Relaxed structures from a DFT study of aniline adsorbed on amorphous Ta2O5 with 4.7 OH per nm²

They can include metastable forms and reference structures, such as a clean host or a free molecule. Learned potentials proposed many of the starting structures, and made any amorphous part.

A slab (C6H19NO66Ta24), relaxed in r2SCAN+rVV10 with the first 49 atoms held:
116
Lattice="11.1278 0 0 -0.443 11.4116 0 0 0 33" pbc="T T F"
H 3.724 9.519 5
H 2.882 7.387 5.176
O 2.842 9.295 5.318
O 2.924 6.495 5.567
H 0.595 9.244 5.573
H 1.855 0.684 6.546
O 0.745 9.534 6.479
H 6.773 5.905 6.679
O 9.882 7.999 6.74
O 7.698 6.181 6.752
O 4.599 10.291 6.785
O 2.536 0.328 7.125
O 4.84 5.154 7.054
Ta 2.679 9.712 7.248
Ta 3.183 6.081 7.387
O 7.596 0.341 7.471
O 9.711 10.951 7.577
H 5.228 4.593 7.747
O 1.61 5.16 7.701
O 10.525 2.332 7.774
O 10.202 5.142 7.752
Ta 9.133 6.652 7.841
O 3.209 7.957 7.753
Ta 5.841 0.005 8.033
O 1.934 2.64 7.963
Ta 10.502 9.309 8.037
O 4.866 1.625 8.154
Ta 9.224 1.087 8.33
Ta 0.371 3.85 8.551
O 7.918 2.576 8.663
O 1.227 9.525 8.707
Ta 3.028 1.444 8.814
O 8.508 8.423 8.819
O 3.427 10.754 8.916
O -0.254 7.551 9.128
O 3.652 5.793 9.381
O 8.093 5.995 9.474
O 5.946 4.169 9.618
O 5.814 10.594 9.649
Ta 7.89 4.029 9.814
O 9.86 3.814 9.904
O 9.649 0.663 10.041
O 5.704 8.032 9.97
O 10.435 9.963 10.014
O 1.763 1.004 10.234
O 3.557 2.826 10.165
O 1.224 3.877 10.188
Ta 7.494 7.897 10.373
O 2.809 8.551 10.393
Ta 0.814 8.436 10.549
Ta 4.329 4.612 10.55
Ta 4.361 9.543 10.639
Ta -0.206 11.41 11.21
O 1.234 6.777 11.445
O -0.053 2.035 11.526
O 7.736 9.402 11.459
O 8.013 3.525 11.59
O 3.704 11.148 11.603
Ta 1.952 2.699 11.707
O 10.222 8.111 11.734
O 0.994 9.982 11.724
O 5.382 5.496 11.894
Ta 10.054 3.595 11.959
O 2.933 4.585 11.966
O 9.98 5.436 11.977
O 7.707 6.816 12.003
O 4.845 8.958 12.348
O 1.584 0.874 12.723
O 3.544 2.272 12.716
O 9.733 11.111 12.704
O 0.795 3.907 12.834
Ta 1.773 5.829 13.021
Ta 9.676 7.007 13.084
Ta 3.408 0.378 13.193
O 3.134 7.094 13.244
Ta 8.25 10.123 13.158
O 6.753 11.25 13.233
Ta 6.518 5.924 13.319
O 9.421 3.144 13.736
O 0.162 6.643 13.935
O 8.672 8.452 13.982
Ta 4.065 8.497 14.148
O 2.963 10.028 14.062
O 8.361 5.661 14.162
O 6.329 4.249 14.256
O 5.712 7.202 14.299
O 4.965 0.783 14.384
Ta 8.062 3.749 14.866
O 2.24 5.254 14.878
Ta 6.618 0.318 15.057
O 5.502 9.65 15.124
H 2.456 2.172 15.156
O 8.058 10.74 15.16
N 2.538 1.171 15.326
O 7.439 2.015 15.307
H 1.515 4.979 15.445
H 6.203 9.063 15.434
H 0.26 2.483 15.807
H 3.002 6.88 15.766
O 3.369 7.783 15.783
H 3.381 1.038 15.878
H 8.65 10.57 15.904
C 1.398 0.674 16.03
C 0.287 1.488 16.239
H 1.829 10.143 16.331
C 0.981 10.788 16.535
O 8.7 4.221 16.589
H 8.851 5.121 16.889
O 6.319 0.122 16.953
C 10.359 1.029 17.015
H 9.508 1.674 17.2
C -0.084 10.332 17.3
H 5.521 10.749 17.374
C 9.955 11.16 17.563
H -0.051 9.327 17.705
H 9.144 10.82 18.197

A slab (C6H19NO66Ta24), relaxed in r2SCAN+rVV10 with the first 49 atoms held:
116
Lattice="11.1278 0 0 -0.443 11.4116 0 0 0 33" pbc="T T F"
H 3.724 9.519 5
H 2.882 7.387 5.176
O 2.842 9.295 5.318
O 2.924 6.495 5.567
H 0.595 9.244 5.573
H 1.855 0.684 6.546
O 0.745 9.534 6.479
H 6.773 5.905 6.679
O 9.882 7.999 6.74
O 7.698 6.181 6.752
O 4.599 10.291 6.785
O 2.536 0.328 7.125
O 4.84 5.154 7.054
Ta 2.679 9.712 7.248
Ta 3.183 6.081 7.387
O 7.596 0.341 7.471
O 9.711 10.951 7.577
H 5.228 4.593 7.747
O 1.61 5.16 7.701
O 10.525 2.332 7.774
O 10.202 5.142 7.752
Ta 9.133 6.652 7.841
O 3.209 7.957 7.753
Ta 5.841 0.005 8.033
O 1.934 2.64 7.963
Ta 10.502 9.309 8.037
O 4.866 1.625 8.154
Ta 9.224 1.087 8.33
Ta 0.371 3.85 8.551
O 7.918 2.576 8.663
O 1.227 9.525 8.707
Ta 3.028 1.444 8.814
O 8.508 8.423 8.819
O 3.427 10.754 8.916
O -0.254 7.551 9.128
O 3.652 5.793 9.381
O 8.093 5.995 9.474
O 5.946 4.169 9.618
O 5.814 10.594 9.649
Ta 7.89 4.029 9.814
O 9.86 3.814 9.904
O 9.649 0.663 10.041
O 5.704 8.032 9.97
O 10.435 9.963 10.014
O 1.763 1.004 10.234
O 3.557 2.826 10.165
O 1.224 3.877 10.188
Ta 7.494 7.897 10.373
O 2.809 8.551 10.393
Ta 4.328 4.614 10.548
Ta 0.818 8.427 10.547
Ta 4.362 9.547 10.642
Ta -0.205 11.408 11.206
O 1.225 6.76 11.406
O -0.054 2.039 11.532
O 7.728 9.409 11.467
O 8.011 3.527 11.594
O 3.703 11.15 11.612
Ta 1.954 2.704 11.709
O 10.216 8.104 11.736
O 0.983 9.979 11.73
O 2.929 4.578 11.946
O 5.377 5.517 11.88
Ta 10.047 3.593 11.971
O 9.975 5.434 11.99
O 7.713 6.821 12.005
O 4.893 8.967 12.333
O 1.58 0.879 12.721
O 3.548 2.267 12.724
O 9.729 11.108 12.714
O 0.797 3.915 12.839
Ta 1.765 5.825 13.011
Ta 9.675 7.009 13.091
Ta 3.406 0.384 13.202
O 3.115 7.127 13.167
Ta 8.233 10.133 13.157
Ta 6.514 5.921 13.308
O 6.762 11.306 13.257
O 9.419 3.134 13.751
O 0.173 6.648 13.924
O 8.678 8.47 13.989
O 2.96 9.973 13.98
Ta 4.06 8.465 14.112
O 6.301 4.236 14.223
O 8.353 5.646 14.159
O 5.723 7.203 14.289
O 4.886 0.762 14.476
O 2.416 5.289 14.782
Ta 8.025 3.749 14.852
H 1.335 0.079 15.046
Ta 6.575 0.308 15.071
O 5.479 9.659 15.124
O 8.059 10.727 15.191
N 2.23 0.473 15.32
O 7.402 2.008 15.284
H 0.118 2.096 15.27
H 1.993 4.619 15.33
H 6.149 9.049 15.458
H 3.047 6.83 15.725
O 3.39 7.746 15.751
H 2.3 11.172 15.829
H 8.403 10.196 15.912
C 0.886 2.401 15.974
C 2.054 1.655 16.096
O 8.51 4.234 16.623
H 10.94 4.128 16.656
C 0.719 3.543 16.752
O 6.366 0.117 16.986
H 3.982 1.487 17.032
C 3.065 2.063 16.963
H 8.438 3.63 17.368
H 5.593 10.743 17.425
C 1.716 3.945 17.637
C 2.89 3.205 17.731
H 1.585 4.84 18.231
H 3.678 3.52 18.404

A slab (C6H19NO66Ta24), relaxed in r2SCAN+rVV10 with the first 49 atoms held:
116
Lattice="11.1278 0 0 -0.443 11.4116 0 0 0 33" pbc="T T F"
H 3.724 9.519 5
H 2.882 7.387 5.176
O 2.842 9.295 5.318
O 2.924 6.495 5.567
H 0.595 9.244 5.573
H 1.855 0.684 6.546
O 0.745 9.534 6.479
H 6.773 5.905 6.679
O 9.882 7.999 6.74
O 7.698 6.181 6.752
O 4.599 10.291 6.785
O 2.536 0.328 7.125
O 4.84 5.154 7.054
Ta 2.679 9.712 7.248
Ta 3.183 6.081 7.387
O 7.596 0.341 7.471
O 9.711 10.951 7.577
H 5.228 4.593 7.747
O 1.61 5.16 7.701
O 10.525 2.332 7.774
O 10.202 5.142 7.752
Ta 9.133 6.652 7.841
O 3.209 7.957 7.753
Ta 5.841 0.005 8.033
O 1.934 2.64 7.963
Ta 10.502 9.309 8.037
O 4.866 1.625 8.154
Ta 9.224 1.087 8.33
Ta 0.371 3.85 8.551
O 7.918 2.576 8.663
O 1.227 9.525 8.707
Ta 3.028 1.444 8.814
O 8.508 8.423 8.819
O 3.427 10.754 8.916
O -0.254 7.551 9.128
O 3.652 5.793 9.381
O 8.093 5.995 9.474
O 5.946 4.169 9.618
O 5.814 10.594 9.649
Ta 7.89 4.029 9.814
O 9.86 3.814 9.904
O 9.649 0.663 10.041
O 5.704 8.032 9.97
O 10.435 9.963 10.014
O 1.763 1.004 10.234
O 3.557 2.826 10.165
O 1.224 3.877 10.188
Ta 7.494 7.897 10.373
O 2.809 8.551 10.393
Ta 0.815 8.426 10.544
Ta 4.332 4.609 10.551
Ta 4.377 9.518 10.609
Ta -0.204 11.403 11.215
O 1.227 6.742 11.391
O 7.731 9.404 11.461
O 3.781 11.223 11.506
O -0.048 2.021 11.569
O 7.975 3.5 11.568
Ta 1.933 2.723 11.71
O 10.243 8.094 11.747
O 1.003 9.985 11.716
O 5.389 5.478 11.91
Ta 9.999 3.567 11.997
O 2.917 4.61 11.961
O 9.934 5.418 12.017
O 7.708 6.829 12.011
O 4.821 9.007 12.341
O 3.554 2.317 12.704
O 9.716 11.107 12.699
O 1.641 0.874 12.768
O 0.769 3.918 12.826
Ta 1.744 5.846 13.01
Ta 3.503 0.399 13.078
Ta 9.662 7.005 13.096
O 3.014 7.224 13.226
Ta 8.21 10.153 13.166
O 6.686 11.255 13.24
Ta 6.513 5.943 13.337
O 9.318 3.148 13.705
O 0.16 6.607 13.956
O 8.662 8.484 13.967
O 2.913 10.103 14.026
Ta 4.004 8.556 14.144
O 8.358 5.712 14.211
O 6.343 4.29 14.301
O 5.641 7.225 14.254
O 4.854 0.824 14.449
H 0.562 2.324 14.645
O 2.327 5.166 14.791
H 3.001 4.484 14.876
Ta 8.059 3.832 15.014
Ta 6.563 0.377 15.059
O 5.443 9.697 15.136
O 7.395 2.054 15.246
O 8.027 10.807 15.159
H 0.581 11.393 15.273
H 10.901 4.451 15.364
H 6.125 9.114 15.492
C 0.191 1.928 15.581
H 2.981 6.92 15.789
O 3.356 7.817 15.783
C 0.446 0.613 15.939
H 8.609 10.674 15.914
N 10.203 4.069 16.002
C 10.556 2.736 16.421
H 10.102 4.691 16.796
O 7.793 4.355 16.864
O 6.348 0.179 16.959
C 11.078 0.1 17.135
H 6.9 4.258 17.211
H -0.273 10.488 17.419
H 5.491 10.831 17.372
C 10.052 2.231 17.617
C 10.318 0.914 17.97
H 9.44 2.86 18.252
H 9.927 0.525 18.902

A slab (C6H19NO66Ta24), relaxed in r2SCAN+rVV10 with the first 49 atoms held:
116
Lattice="11.1278 0 0 -0.443 11.4116 0 0 0 33" pbc="T T F"
H 3.724 9.519 5
H 2.882 7.387 5.176
O 2.842 9.295 5.318
O 2.924 6.495 5.567
H 0.595 9.244 5.573
H 1.855 0.684 6.546
O 0.745 9.534 6.479
H 6.773 5.905 6.679
O 9.882 7.999 6.74
O 7.698 6.181 6.752
O 4.599 10.291 6.785
O 2.536 0.328 7.125
O 4.84 5.154 7.054
Ta 2.679 9.712 7.248
Ta 3.183 6.081 7.387
O 7.596 0.341 7.471
O 9.711 10.951 7.577
H 5.228 4.593 7.747
O 1.61 5.16 7.701
O 10.525 2.332 7.774
O 10.202 5.142 7.752
Ta 9.133 6.652 7.841
O 3.209 7.957 7.753
Ta 5.841 0.005 8.033
O 1.934 2.64 7.963
Ta 10.502 9.309 8.037
O 4.866 1.625 8.154
Ta 9.224 1.087 8.33
Ta 0.371 3.85 8.551
O 7.918 2.576 8.663
O 1.227 9.525 8.707
Ta 3.028 1.444 8.814
O 8.508 8.423 8.819
O 3.427 10.754 8.916
O -0.254 7.551 9.128
O 3.652 5.793 9.381
O 8.093 5.995 9.474
O 5.946 4.169 9.618
O 5.814 10.594 9.649
Ta 7.89 4.029 9.814
O 9.86 3.814 9.904
O 9.649 0.663 10.041
O 5.704 8.032 9.97
O 10.435 9.963 10.014
O 1.763 1.004 10.234
O 3.557 2.826 10.165
O 1.224 3.877 10.188
Ta 7.494 7.897 10.373
O 2.809 8.551 10.393
Ta 0.816 8.428 10.544
Ta 4.329 4.613 10.556
Ta 4.378 9.514 10.612
Ta -0.212 11.403 11.216
O 1.242 6.752 11.405
O 7.724 9.408 11.46
O 3.777 11.213 11.512
O -0.046 2.024 11.553
O 8.008 3.517 11.586
Ta 1.951 2.708 11.708
O 10.24 8.095 11.734
O 0.996 9.983 11.721
O 5.386 5.476 11.912
Ta 10.047 3.596 11.96
O 2.921 4.597 11.966
O 9.981 5.439 11.979
O 7.704 6.832 11.999
O 4.809 8.996 12.343
O 3.554 2.293 12.702
O 9.692 11.116 12.689
O 1.626 0.867 12.753
O 0.782 3.909 12.82
Ta 1.73 5.835 13.017
Ta 3.482 0.369 13.084
Ta 9.66 7.01 13.088
O 3.055 7.156 13.239
Ta 8.191 10.153 13.168
O 6.651 11.228 13.244
Ta 6.491 5.962 13.351
O 9.408 3.173 13.736
O 0.164 6.628 13.946
O 8.667 8.484 13.961
O 2.883 10.064 14.001
O 8.354 5.684 14.117
Ta 3.995 8.535 14.151
O 5.665 7.278 14.266
O 6.281 4.391 14.412
O 4.813 0.789 14.461
H 0.768 2.109 14.739
O 2.285 5.135 14.825
H 0.278 11.055 14.792
Ta 8.07 3.787 14.89
H 3.099 4.623 14.892
Ta 6.528 0.358 15.068
O 7.337 2.049 15.187
O 5.396 9.694 15.166
O 7.997 10.794 15.162
H 6.074 9.112 15.529
C 0.498 0.201 15.694
C 0.538 1.589 15.661
H 2.917 6.924 15.793
O 3.321 7.807 15.782
H 8.6 10.667 15.904
H 0.811 4.13 16.014
O 8.8 4.181 16.534
H 9.826 4.091 16.667
C 0.267 2.319 16.817
N 0.25 3.739 16.776
H -0.268 9.857 16.895
C -0.269 10.941 16.869
O 6.338 0.193 16.965
H 5.499 10.864 17.427
H 0.568 4.148 17.647
C 11.006 0.264 18.015
C 11.051 1.652 17.991
H 10.814 2.22 18.884
H 10.304 11.168 18.936
